DFT results

orthorhombic Ti2TaO2N3 in Cmcm, No. 63 by DFT-HSE06 -> formation energy per atom -2.07 eV/atom
KSiON in P212121 by DFT-r2SCAN (remark: no self-trapped carrier was found) -> hole self-trapping energy 0.00 eV
tetragonal zinc silicon nitride in P4_12_12, No. 92 by DFT-r2SCAN -> V/N 10.6 Å3/atom
monoclinic Ag3Au8 in C2/m, No. 12, (31-2)-oriented surface by DFT-r2SCAN -> surface formation energy 0.89 J/m2
trigonal Al2WO6 in P-31m, No. 162 by DFT-r2SCAN -> net magnetization 0.00 μ_B/atom
orthorhombic Fe5Ga3 in Cmmm, No. 65 by DFT-r2SCAN -> formation energy per atom -0.09 eV/atom
hexagonal GST225 by r²SCAN+rVV10 -> Wulff-shape surface energy Σγ_hkl A_hkl/ΣA_hkl 0.27 J/m2, proportion of the equilibrium particle surface occupied by the dominant facet type 50 %, Wulff shape flatness 2.12, elongation of the equilibrium crystal shape 1, sphericity of the equilibrium crystal shape 0.82, formation energy E_f of 5 nm NPs -0.010 eV/atom
monoclinic AgAuO2 in P2_1/c, No. 14 by G0W0 from r²SCAN (with r²SCAN's spin-orbit coupling added) -> computed G0W0+SOC direct band gap 1.90 eV, computed energy difference between the lowest direct and fundamental quasiparticle gaps (G₀W₀ including spin–orbit coupling) 0.28 eV
triclinic ZnPSe2S in P-1, No. 2 by DFT-HSE06 -> formation energy per atom -0.44 eV/atom
rhombohedral lutetium sesquiselenide in R-3c, No. 167, (0001)-oriented surface by the study of adsorption in HSE06+D4 (starting from r²SCAN's structures) -> sulfur adsorption energy E_ads at the HSE06-D4 level 1.07 eV
hexagonal Ac4Ti3O12 in P6_3, No. 173 by DFT-r2SCAN -> net magnetization 0.00 μ_B/atom
monoclinic scandium sesquitelluride in P2_1/m, No. 11 by r²SCAN+rVV10, harmonic -> min. optical phonon freq. at Γ (DFT-r2SCAN, neg. if imag.) 57 cm⁻¹, ω_max(Γ) (r2SCAN, no LO-TO splitting) 259 cm⁻¹, lowest cell-doubling phonon frequency (r2SCAN, negative if imaginary) 24 cm⁻¹, r²SCAN minimum phonon frequency (negative if imaginary, otherwise set to 0) 0 cm⁻¹, maximum phonon wavenumber at the r2SCAN level 264 cm⁻¹, average phonon frequency (r2SCAN) 134 cm⁻¹
wurtzite-stannite CZGeS in Pmn2_1, No. 31 by DD-r²SCANH with spin-orbit coupling -> computed E_gap 1.80 eV; vs measured: band gap 2.0 eV (orthorhombic)
rhombohedral Al14Sb17 in R3m, No. 160, (10-11)-oriented surface by r²SCAN+rVV10 -> surface formation energy 0.85 J/m2
rhombohedral LiTl2In3F12 in R-3m, No. 166 by DFT-r2SCAN -> shear modulus G 12 GPa, Young modulus 32 GPa
Sr2ZnO2Se in R3m by DFT-r2SCAN -> crystallographic density D_x 4.96 g/cc, energy relative to competing phases 82 meV/atom, cohesive energy E_c 4.47 eV/atom